First-principles data

RbSmTe$_{2}$ (space group R$\bar{3}$m, #166) by PBEsol (remark: 4f moments left out) → net spin moment 0.0 μ_B/atom